{"compound": "Pt3Ca2Si", "space_group": "R-3m", "method": "DFT (PBEsol)", "density of states within about 0.2 eV of the Fermi energy [states/eV per atom]": 0.469, "G_VRH [GPa]": 58.74, "Young's modulus (Voigt–Reuss–Hill average) [GPa]": 154.3, "single-crystal elastic constant C11 [GPa]": 250.0, "single-crystal elastic constant C12 [GPa]": 82.06, "single-crystal elastic constant C13 [GPa]": 85.11}